Q: What does PBEsol give for monoclinic SnSiO4 (space group P2_1) (remark: doubtful: it includes the strain energy of another functional's geometry)?
A: The ΔEf is -2.04 eV atom⁻¹.

Q: What does PBEsol give for a (0001)-oriented surface of corundum-type indium oxide (space group R-3c) (slab thickness = 7.3 Å)?
A: The specific surface energy is 1.14 J/m2.